DFT results

InGaZnO4 (amorphous), reaction Zn-O + H2S → Zn-SH + H-O of one molecule with one Zn-O bond, at one 1.97 Å bond picked for a low transition state and for a low product, with the attacked Zn bonded to 4 O, and the leaving O to 2 Zn and 2 In at angles of 84°, 113° and 166° to the bond
functional: r2SCAN on r2SCAN+rVV10 geometries
remark: not checked against measurements; a learned potential made the glass; other bonds change too; the search is unsure in glasses with a metal
ΔE(free molecule + empty glass → pre-reaction complex): 1.46 eV

W5Si3 [No. 140], W5Si3 structure, under uniaxial tensile stress along [110]
functional: RPBE
remark: the same calculation in r2SCAN missed its lab check; in r2SCAN an instability sets in before the peak
theoretical tensile strength, taken at the first true-stress peak: 24.7 GPa